Simulation summary

Within GGA-PBEsol, SrCu2GeSe4 (Ama2) is found to have a computed widest DOS gap near the Fermi level EF of 0.677 eV and a computed E_LUMO − E_HOMO of 0.677 eV.